r²SCAN gives BaMgAu$_2$In (space group I$\bar{4}$m2) a ΔH$_f$ of -0.66 eV atom⁻¹.
r²SCAN gives Zr$_3$Zn$_5$ (space group Amm2) a ΔH$_f$ of -0.24 eV atom⁻¹.
r2SCAN+U predicts that Li$_4$FeSbO$_6$ (space group C2) has a ΔH$_f$ of -2.06 eV atom⁻¹.
r²SCAN gives SrAgGaSn$_2$ (space group I$\bar{4}$m2) a ΔH$_f$ of -0.34 eV atom⁻¹.
r2SCAN+rVV10 predicts that Sr5YTe6 (space group C2/m) has a ΔH$_f$ of -1.93 eV atom⁻¹.
r²SCAN predicts that Co$_4$PdPt$_4$ (space group I4/mmm) has a ΔH$_f$ of -0.07 eV atom⁻¹.
r2SCAN+rVV10 predicts that Rb$_2$TbErSe$_4$ (space group P2/m) has a ΔH$_f$ of -2.04 eV atom⁻¹.
r2SCAN+rVV10 gives C$_{17}$H$_{13}$ClO$_2$ (space group P2$_1$) a ΔH$_f$ of -0.09 eV atom⁻¹.
r²SCAN predicts that Cu$_3$Au$_2$Zn$_3$ (space group Pmmm) has a ΔH$_f$ of -0.14 eV atom⁻¹.
r²SCAN gives CaAu$_6$Zn$_6$ (space group Immm) a ΔH$_f$ of -0.37 eV atom⁻¹.
r²SCAN predicts that Cu$_7$Ag (space group C2/m) has a ΔH$_f$ of 0.07 eV atom⁻¹.
r2SCAN+rVV10 predicts that CuHgI$_2$ (space group P2/m) has a ΔH$_f$ of -0.19 eV atom⁻¹.
r2SCAN+rVV10 predicts that BaCeNiSe$_4$ (space group P2$_1$/m) has a ΔH$_f$ of -1.57 eV atom⁻¹.
r2SCAN+rVV10 gives Ba4UN4 (space group C2/m) a ΔH$_f$ of -1.08 eV atom⁻¹.
r²SCAN predicts that HfZrCoCu (space group F$\bar{4}$3m) has a ΔH$_f$ of -0.22 eV atom⁻¹.
r²SCAN predicts that K$_3$BiOs$_2$O$_9$ (space group P$\bar{3}$m1) has a ΔH$_f$ of -1.42 eV atom⁻¹.
r²SCAN gives La$_2$YRhO$_6$ (space group P2$_1$/c) a ΔH$_f$ of -3.05 eV atom⁻¹.
r²SCAN gives Mg$_6$PtIn$_3$ (space group Pnnm) a ΔH$_f$ of -0.27 eV atom⁻¹.
r²SCAN gives Hf3TiPd2 (space group P4mm) a ΔH$_f$ of -0.49 eV atom⁻¹.
r2SCAN+U gives CuCr$_2$O$_4$H (space group P$\bar{6}$m2) a ΔH$_f$ of -1.82 eV atom⁻¹.
r²SCAN predicts that Sc$_5$Co$_4$Zn (space group P4/mmm) has a ΔH$_f$ of -0.33 eV atom⁻¹.
r²SCAN predicts that Ba2PuO3 (space group Cmc21) has a ΔH$_f$ of -2.76 eV atom⁻¹.
r²SCAN predicts that WMo (space group P4/nmm) has a ΔH$_f$ of 0.00 eV atom⁻¹.
r²SCAN gives TaCo3Ga2 (space group P-3m1) a ΔH$_f$ of -0.28 eV atom⁻¹.